gaseous MnMe2, name: dimethylmanganese by ωB97M-V//ωB97X-D3(BJ) -> Mn 4s share of the extra electron's orbital in the relaxed anion 46 %, Mn 3d share of the extra electron's orbital in the relaxed anion 36 %, share of the extra electron's orbital in the relaxed anion that lies outside the free atoms' occupied shells 13 %, root-mean-square radius of the extra electron's orbital in the relaxed anion 2.5 Å
amorphous InGaZnO_x (In/Ga/Zn molar ratio 3/2/1), O atom (bonded to 3 In and 1 Zn; to 3 In without the defect; 2.90 Å from the defect) at an O vacancy (charge 0; the missing O was bonded to 3 In and 1 Ga; nearest metals In at 1.4 Å, Ga at 2.1 Å, In at 2.3 Å, In at 2.6 Å and Zn at 3.3 Å) by LAK on r²SCAN geometries (remark: such values missed their lab check; a learned potential made the glass; it may ionize in a larger cell; the sign means little, as η is near 1) -> quadrupole coupling C_Q of ¹⁷O 2.58 MHz
amorphous InGaZnO4 (cooled at 3 K/ps), O atom (of a hydroxyl; neighbours Ga at 1.95 Å (which has 5 O), In at 2.14 Å (6 O); H at 0.982 Å; 0.98 Å from the defect) at interstitial H (charge +1; as a hydroxyl; nearest metals Ga at 2.3 Å, Ga at 2.7 Å, In at 2.8 Å, Zn at 2.9 Å and In at 3.0 Å) by HSE06 on r²SCAN geometries (remark: such values missed their lab check; a learned potential made the glass; includes a lasting rearrangement of the glass; the sign means little, as η is near 1) -> quadrupole coupling C_Q of ¹⁷O 5.78 MHz, field-gradient asymmetry η 0.94
t-phase HfO₂ (P42/nmc) with 9.38% Ni (cation-site basis) and 4.69% compensating O vacancies (O-site basis), σ = 0, single SQS configuration, Hf₂₉Ni₃O₆₁ by r2SCAN (remark: not checked against measurements; the tetragonal cell is distorted, and is tetragonal only on average) -> shortest edge of the pseudocubic cell 5.073 Å, middle edge of the pseudocubic cell 5.073 Å, longest edge of the pseudocubic cell 5.082 Å
MoO₂Cl on Si-precovered Mo(110) (16.9 Si/nm²), A = 1.12 nm² by RPBE//rev-vdW-DF2 (remark: the same calculation in rev-vdW-DF2 missed its lab check on clean surfaces; an adsorbed state may be short-lived) -> change in adsorption energy from the clean surface (positive if weaker) 1.37 eV
bare Si(100), with buckled dimers (p(2×2)), Cl atom (in ClH2Si; bonded to Si) of reacted SiH2Cl2 (split into ClH2Si (on Si) and Cl (on Si)), coverage 0.85 per nm² by PBEsol ΔSCF on r²SCAN+rVV10 geometries (remark: not checked against measurements; other products may be lower) -> core-level Cl 2p3/2 binding-energy shift (relative to Cl bonded to Si in gaseous SiH2Cl2) -1.91 eV
epitaxial Zn strained to the in-plane lattice of Au(110) by PBEsol (remark: the same calculation in r2SCAN+rVV10 missed its lab check on wetting; includes a change of the substrate itself; a form with a torn or sheared substrate is lower) -> energy per atom to add monolayer 1 from the unstrained bulk metal (negative if it wets) -0.55 eV, change in surface energy from the first monolayer, against the bulk metal -0.74 J/m², binding energy per atom of the first monolayer against free atoms (positive if bound) 2.13 eV, energy per atom to bury the first monolayer under the substrate's top layer 0.03 eV
gas-phase reaction SiI3N(CH3)2 → SiIN(CH3)2 + I2 by optB88-vdW//PBE0-D3(BJ) (remark: the same calculation in ωB97M-V missed its lab check on main-group barriers; the saddle lies below the separated products) -> activation enthalpy at 298 K (one step) 213.2 kJ/mol
gaseous V(CF3)Cl3⁻, triplet, anion of: trichloro(trifluoromethyl)vanadium by ωB97X-D3(BJ) -> V-C distance 2.099 Å, V-Cl distance (center to ligand) 2.233 Å, C-V-Cl angle 105 degrees, Cl-V-Cl angle 113 degrees
β-Si₃N₄, boron–carbon complex (B_Si–C_N), charge +1, spin 1/2, on the N site with 3 Si at a mean 1.73 Å, about C1 symmetry, nucleus: B with 3 N at 1.47 to 1.50 Å, part of the defect, 2.72 Å from the atom with the most spin by r²SCAN on HSE06 geometries -> quadrupole coupling eQVzz/h of ¹¹B 3.38 MHz, net spin on the atom (in its Voronoi cell) 0.008 electrons
CH₃O* → HCHO* + H* step on the Al-terminated γ-TiAl(110) slab by optB88-vdW//rev-vdW-DF2 (remark: the same calculation in rev-vdW-DF2 missed its lab check) -> activation barrier from the adsorbed reactant 1.45 eV
an O vacancy near the interface of amorphous ZrO2 on amorphous Al2O3, 0.9 Å into the amorphous Al2O3 from interface 1, total charge +1, reaction: H in the O vacancy → the vacancy + H on a nearby anion by HSE06 (remark: one path at one site in one model; not checked against measurements) -> forward barrier 3.05 eV
cubic Ta (space group Im-3m), solute Ru atoms by PBEsol on r²SCAN geometries (remark: the same calculation in r2SCAN missed its lab check; this route is in doubt) -> equilibrium activation energy of diffusion as an interstitial, from its most stable site 4.74 eV
amorphous In-Ga-Zn oxide (In:Ga:Zn = 3:1:1), In atom (bonded to 6 O; 3.96 Å from the defect) at interstitial H (charge -1; as H on metal; nearest metals Zn at 1.7 Å, In at 1.9 Å, Zn at 2.5 Å, Ga at 3.0 Å and In at 3.1 Å) by r2SCAN (remark: such values missed their lab check, which had only other elements; a learned potential made the glass; usually not the lowest form at this charge) -> quadrupole coupling C_Q of ¹¹⁵In -179 MHz, field-gradient asymmetry η 0.16
cubic CaCu₄In (space group F-43m) by PBEsol -> lattice constant a 7.1372 Å
methylated amorphous SiO2 (a model of SiOCH), with 2.8 Si-CH3 and 1.4 OH per nm², reaction O-H* + butanal → O-(butanal·H)*, 1.45 nm² cell by ωB97M-V//r²SCAN+rVV10 with a CCSD(T) cluster correction (remark: not checked against measurements; one patch of a glass that a learned potential made; the slab may have a lower form) -> reaction energy (from the separated reactants to the adsorbed products) -0.83 eV